{"compound": "Al(N(CH₃)₂)2(acetylacetonate) adsorbed on NiAl(110) with mixed Al–Ni termination", "system": "acac: acetylacetonate", "method": "optB88-vdW//rev-vdW-DF2", "remark": "the same calculation in rev-vdW-DF2 missed its lab check", "adsorption energy E_ads (negative = bound) [eV]": -2.23, "formation energy w.r.t. Al(s) + CH₄(g) + H₂O(g) + NH₃(g) + H₂(g) [eV]": 4.10}